Calculated properties

Compound  Space group  Case  Theory  Remark  Result
Si2H6(ads) on the mixed Ni–Si termination of NiSi(010) (unit cell edges b < a < c)  -  -  detailed balance with unit sticking on rev-vdW-DF2  this method missed its lab check on binding energies; an adsorbate has partly split  lg(k_des/s⁻¹) at T = 200 °C 1.6; lg(k_des/s⁻¹) at T = 300 °C 4.3; lg(k_des/s⁻¹) at T = 400 °C 6.3
HfSiO4  I41/amd  F on O's site next to Ti on Hf's site, charge 0, spin 1/2, about Cs symmetry, nucleus: O with 1 Si at 1.63 Å, 1 Ti at 2.11 Å and 1 Hf at 2.25 Å, 2.11 Å from the atom with the most spin, mean of 2 alike  PBEsol on HSE06 geometries  the sign means little, as η is near 1  ¹⁷O NQCC -2.91 MHz
reaction Ru(cymene)(tmm)* → Ru(cyclo[C(CH(CH3)2)CHCHC(CH2)CHCH])(tmm)* + H* on Ru(0001) precovered with 3.8 NH per nm²  -  1.59 nm² cell, cymene: p-cymene, tmm: trimethylenemethane  r2SCAN+rVV10//rev-vdW-DF2  the same calculation in rev-vdW-DF2 missed its lab check on clean surfaces' barriers  Ea from the adsorbed reactant 0.27 eV; ETS(covered) − ETS(clean), both relative to the gas phase 0.80 eV
Cl-covered Ge(001)-2×1  -  reaction Ge2H6(g) + Cl* → GeH3* + GeH3Cl(g) (exchange with a surface group; the two bonds swap partners) at a surface Sn atom next to Ge, 2.56 nm² cell  r2SCAN+rVV10  other bonds change too  ΔZPE‡ (transition state minus adsorbed state) -0.09 eV; ΔE_ZPE of the TS with respect to the separated reactants -0.05 eV; zero-point energy correction to the reaction energy from the separated reactants to the separated products 0.02 eV